First-principles data

With TM, we obtain for Cr₂RhPt [No. 65] (remark: not the ground state; doubtful) a DOS near E_F (about ±0.2 eV) of 1.138 states/eV per atom and a mean Fermi velocity ⟨v_F⟩ of 3.021 10⁵ m/s.
Calculations on V2WMo2 [R-3m] with PBEsol yield a DOS near E_F (about ±0.2 eV) of 0.576 states/eV per atom, a G_VRH of 101.4 GPa, a Hill-averaged Young's modulus of 268.8 GPa, a second-order elastic constant C11 of 384.8 GPa, a second-order elastic constant C12 of 181.4 GPa and a second-order elastic constant C13 of 204.5 GPa.
With PBEsol, we obtain for CsLaO₂ [No. 166] a mean atomic volume of 20.6 A^3/atom.
Calculations on TaNbC2 [P-6m2] (at 20 GPa) with PBEsol yield a DOS near E_F (about ±0.2 eV) of 0.394 states/eV per atom and a mean Fermi velocity ⟨v_F⟩ of 4.573 10⁵ m/s.
With r²SCAN+rVV10, we obtain for W₄Fe [No. 87] a net spin moment of 0.48 Bohr magnetons per atom.
Calculations on Ir₇Sn [No. 225] (uniaxial strain ∥ [110]: +1.6%) with GFN1-xTB (tight binding) yield a mean atomic volume of 15.0 A^3/atom.
With r²SCAN, we obtain for Ga₄N₃P [No. 38] a mean atomic volume of 13.5 A^3/atom.
Calculations on Co₄Rh [No. 87] (at a pressure of 4 GPa) with PBEsol yield a cell length a of 5.585 Å, a c of 3.527 Å, a theoretical density of 10.22 g/cm^3, a nearest-neighbor distance averaged over all atoms of 2.441 Å, a distance from rhodium to the closest atom in its first coordination shell of 2.502 Å and a longest Rh bond length in the first coordination shell of 2.512 Å.
Calculations on Ca2NiAu3Ga4 [P-4m2] (+3.6% biaxial strain in the (100) plane) with PBEsol yield a mean atomic volume of 19.2 A^3/atom.
Calculations on chalcopyrite zinc silicon phosphide with revPBE0 yield a calculated E_g of 2.72 eV. In the lab, ZnSiP2 (I-42d) shows a band gap of 2.14 eV (124 K, pseudodirect or indirect, weak, E perpendicular to c, possibly defect-related, absorption).
With r²SCAN, we obtain for YFeGe [No. 129] a mean atomic volume of 18.3 A^3/atom.
Calculations on Ir₅Pt [No. 123] with r²SCAN yield a DOS near E_F (about ±0.2 eV) of 0.977 states/eV per atom.